DFT results

Formula & Space group & Case & Theory & Remark & Result & measured \\
\hline
β-erbium disilicate & - & - & r²SCAN & - & E_f -3.5 eV atom⁻¹ & - \\
monoclinic Ba2Co2O5 & No. 15 & - & r2SCAN+U & - & maximum on-site magnetic moment 2.80 μB; μ_0M_s 0.00 T; FM stabilisation energy against the most favourable competing order -229 meV per magnetic atom & - \\
orthorhombic CaMgIn & No. 62 & - & GGA-PBE & - & E_f -0.3 eV atom⁻¹ & - \\
Sc3Pt2AuIn3 & P-62m & - & r²SCAN & - & B0 116 GPa & - \\
tetragonal SrPdSnGe2 & No. 107 & - & r²SCAN & - & volume per atom 23 A^3/atom & - \\
Ba2Co3O7 & P-421m & - & r2SCAN+U & - & E_f -1.8 eV atom⁻¹ & - \\
Cs2AgPS4 & Fddd & - & r2SCAN+rVV10 & - & density 3.55 g/cm^3; formation energy ΔEcp relative to the most competing phases 22 meV atom⁻¹; cohesive energy 3.48 eV atom⁻¹ & - \\
monoclinic BeCrF5 & No. 5 & - & r2SCAN+U & - & density 2.92 g/cm^3; formation energy ΔEcp relative to the most competing phases 14 meV atom⁻¹ & - \\
orthorhombic RbCu2O2 & No. 63 & - & r²SCAN & - & density 5.30 g/cm^3; cohesive energy 3.77 eV atom⁻¹ & - \\
magnesium metagermanate ilmenite & - & - & r²SCAN & - & E_f -2.3 eV atom⁻¹ & MgGeO3 (phase not stated): formation enthalpy -1208.3 kJ/mol (298 K) \\
ThBC & I41/amd & - & r²SCAN & - & density 9.57 g/cm^3; formation energy ΔEcp relative to the most competing phases 51 meV atom⁻¹; cohesive energy 7.11 eV atom⁻¹; density of states at the Fermi level 0.45 per eV per atom & ThBC (P4122): density 9.47 g/cm³ (from unit cell) \\
trigonal NaV2HO2 & No. 164 & - & r²SCAN & - & computed VBM–CBM gap 0.0 eV & - \\
monoclinic Li5MnO3 & No. 11 & - & GGA-PBE & - & E_f -1.6 eV atom⁻¹ & - \\
rhombohedral Hf3Pd4 & No. 148 & - & r²SCAN & - & volume per atom 18 A^3/atom & - \\
orthorhombic PbEu3Te4 & No. 47 & - & r2SCAN+rVV10 & the magnetic order is undecided & magnetic moment 2.6 Bohr magnetons per atom & - \\
β-cesium chromium triiodide & - & - & GGA-PBE & - & density 4.45 g/cm^3; formation energy ΔEcp relative to the most competing phases 58 meV atom⁻¹; cohesive energy 2.57 eV atom⁻¹ & - \\
triclinic H2Cl2O5 & No. 1 & - & r2SCAN+D4 & - & E_f -0.2 eV atom⁻¹ & - \\
CsBeSbSe3 & Cmc21 & - & HSE & - & computed Eg (direct) 1.38 eV & - \\
orthorhombic Ce4Ni15Al5 & No. 65 & - & r²SCAN & - & density 7.62 g/cm^3; formation energy ΔEcp relative to the most competing phases 21 meV atom⁻¹; cohesive energy 4.79 eV atom⁻¹; density of states at the Fermi level 1.00 per eV per atom & - \\
tetragonal LiMnBi & No. 129 & - & r2SCAN+rVV10 & - & maximum on-site magnetic moment 4.12 μB; μ_0M_s 0.00 T; FM stabilisation energy against the most favourable competing order -261 meV per magnetic atom & - \\
tetragonal Sc2Ni2Sn & No. 127 & - & GGA-PBE & - & modulus of rigidity (G) 40 GPa; Young's modulus (Y) 106 GPa & - \\
BaMn2Sn2 & I4/mmm & - & r2SCAN+rVV10 & - & E_f -0.5 eV atom⁻¹ & - \\
tetragonal TaNb2ReOs2 & No. 123 & non-spin-polarized & r²SCAN & - & E_f -0.3 eV atom⁻¹ & - \\
hexagonal Mn3Sb2As & No. 194 & - & r²SCAN & - & E_f -0.3 eV atom⁻¹ & - \\
cubic Ba3BeS4 & No. 217 & - & r²SCAN & - & volume per atom 26 A^3/atom & - \\
hexagonal LaPd3Ga2 & No. 191 & - & r²SCAN & - & density 9.04 g/cm^3; cohesive energy 4.49 eV atom⁻¹; density of states at the Fermi level 0.46 per eV per atom & - \\
tetragonal Cs3NiO4 & No. 121 & - & r2SCAN+rVV10 & - & E_f -1.2 eV atom⁻¹ & - \\
VO(OH)2 & C2/c & - & r2SCAN+rVV10 & - & density 3.36 g/cm^3; formation energy ΔEcp relative to the most competing phases 2 meV atom⁻¹; cohesive energy 4.90 eV atom⁻¹ & density 3.24 g/cm³ (duttonite, calculated from X-ray cell) \\
monoclinic tantalum pentabromide & No. 12 & - & rev-vdW-DF2 & - & magnetic moment 0.0 Bohr magnetons per atom & - \\
cubic CrTcAl2 & No. 225 & - & r²SCAN & - & magnetic moment 1.0 Bohr magnetons per atom & - \\
orthorhombic LaMnSi2 & No. 63 & - & GGA-PBE & - & density 5.59 g/cm^3; formation energy ΔEcp relative to the most competing phases 2 meV atom⁻¹; cohesive energy 4.91 eV atom⁻¹; density of states at the Fermi level 0.35 per eV per atom & - \\
tetragonal CoMnMoO6 & No. 113 & - & PBE+U & - & density 5.29 g/cm^3; density of states at the Fermi level 0.05 per eV per atom & - \\